N(CH3)2-precovered (3.9 nm⁻²), Si-terminated NbSi2(10-12) with adsorbed SiH3SiH2, 1.53 nm² cell
functional: rev-vdW-DF2
remark: the surface itself rearranges; the layer rearranges into a higher form than its reference, and a lower one may exist; an adsorbed state may be short-lived
nearest-neighbor distance from adsorbate Si to surface Si: 2.29 angstrom
shortest adsorbate-to-substrate Si–Nb bond distance: 2.67 angstrom
shortest adsorbate-to-substrate H–Nb bond distance: 1.86 angstrom
longest Si-H bond length in the adsorbate: 1.80 angstrom
d(Si–Si) in the adsorbate: 2.51 angstrom

SiH2 adsorbed on Si-terminated Mo3Si(110) precovered with 4.4 Cl per nm², 1.35 nm² cell
functional: rev-vdW-DF2
nearest-neighbor distance from adsorbate Si to surface Si: 2.34 angstrom
shortest adsorbate-to-substrate Si–Mo bond distance: 2.47 angstrom
shortest adsorbate-to-substrate H–Mo bond distance: 1.84 angstrom
longest Si-H bond length in the adsorbate: 1.70 angstrom